[r²SCAN+rVV10 with HSE06 band edges] P63mc BeO(10-10) on C2/m Al2O3(100): band offset VBM(BeO) − VBM(Al2O3) = -0.980 eV, band offset CBM(BeO) − CBM(Al2O3) = 1.98 eV
[HSE06 + SOC] In0.625Al0.25Ga0.125As/In0.625Al0.375As0.1875P0.8125, coherently strained to (001)-oriented InP: band offset CBM(In0.625Al0.375As0.1875P0.8125) − CBM(In0.625Al0.25Ga0.125As) = 0.518 eV, band offset VBM(In0.625Al0.25Ga0.125As) − VBM(In0.625Al0.375As0.1875P0.8125) = 0.346 eV, calculated band gap E_g of In0.625Al0.25Ga0.125As = 0.924 eV, calculated band gap E_g of In0.625Al0.375As0.1875P0.8125 = 1.79 eV
[r²SCAN+rVV10] magnesium oxide (100) covered by zinc (0001) (remark: this method failed a lab check: work of separation): ideal work of separation (W_sep) = 0.608 J/m²
[r²SCAN+rVV10 with HSE06 band edges] lithium hydride (100) grown on hexagonal cadmium sulfide (10-10): band offset VBM(LiH) − VBM(CdS) = 0.210 eV, band offset CBM(LiH) − CBM(CdS) = 1.98 eV
[r²SCAN+rVV10] calcium oxide (100) covered by calcium (111): shortest interfacial contact distance = 2.45 Å, interface dipole Δ = 2.30 eV
[r²SCAN+rVV10 with HSE06 band edges] Pm-3m BaZrO3(100) on Fm-3m Ba2MgWO6(100): band offset VBM(BaZrO3) − VBM(Ba2MgWO6) = 0.626 eV, band offset CBM(BaZrO3) − CBM(Ba2MgWO6) = 1.02 eV
[r²SCAN+rVV10] cobalt disilicide (111) covered by YGe (010): ideal work of separation (W_sep) = 2.37 J/m², shortest interfacial contact distance = 2.40 Å, contact potential difference Φ(YGe) − Φ(CoSi2) = -0.932 eV
[r²SCAN+rVV10] KInO2 (R-3m): enthalpy of formation = -1.88 eV per atom